DFT results

Crystal  Symmetry  Functional  Rigidity modulus [GPa]  Young's modulus of elasticity [GPa]
orthorhombic WCs3AsSe3  Pnma  r2SCAN  6  15
tetragonal SrY5ZnS5 (strontium yttrium zinc sulfide)  P4/nmm  r2SCAN  49  122
La2GeS  R-3m  r2SCAN  36  92
MgMo3  P4/nmm  r2SCAN  65  167